Simulation summary

1. Li2Al2SiS6 (C2): r2SCANh mean atomic volume 20.3 Å^3/atom
2. Al2PtSrSi (I4mm, tetragonal): phonons alone in PBEsol, at 300 K electron MFP at 300 K 9.1 nm
3. AlAsO4 (Cmmm): GGA-PBE formation energy from the elements -1.91 eV per atom; vs experiment: AlAsO4 (P3121): formation enthalpy = -1431.1 kJ/mol (298.15 K)
4. In2Pd2Mg (P-3m1, trigonal): r2SCAN+rVV10 solar absorptance αs (flat surface) 35 %, plasmonic quality factor −ε1/ε2 at 633 nm 0.40, reflectivity at 633 nm 48 %, visible light transmittance of a film 10 nm thick 45 %, ΔR between polarizations at 633 nm 14 points, median-to-maximum ratio of the plasma frequencies along the three principal axes 0.98
5. 2H delafossite AlCuO2: HSE formation energy from the elements -2.19 eV per atom
6. AlIrMgLi (R-3m, rhombohedral): r²SCAN intraband plasma energy at the r2SCAN level 5.79 eV, r2SCAN resistivity of a square wire of width 8 nm at 300 K 18.7 μΩ cm, electrical resistivity due to phonon scattering at 77 K, calculated with Ziman's formula and the r2SCAN functional 1.34 μΩ cm, r2SCAN phonon-limited TCR at 300 K 0.38 % per K, Drude relaxation time at 300 K (r2SCAN) 16.1 fs, r2SCAN electrical resistivity anisotropy ratio (max/min) 1.92
7. Cs3ReN3 (C2/m): r²SCAN calculated bandgap 1.24 eV
8. Pb4Rh4Ba3 (I-43m, cubic): phonons alone in PBEsol, at 300 K electron MFP at 300 K 4.6 nm
9. NiCaF6 (R-3, rhombohedral), temperature: 300: self-consistent phonons (a learned potential corrected by PBEsol, on DFT's structure as the potential relaxed it when warm) SCPH phonon stabilisation temperature with an interatomic potential corrected to PBEsol 0.0 K
10. AgMgLa (P-62m, hexagonal): r²SCAN mean atomic volume 26.3 Å^3/atom
11. VHfH3 (P4/nmm, tetragonal): r²SCAN net spin moment 0.00 μB per atom
12. ZnHBr (P2_12_12_1, orthorhombic): r2SCAN+rVV10 crystal density 4.20 g/cm³, signed distance to the hull of all other phases (positive above) 34 meV/atom, E_coh 2.31 eV per atom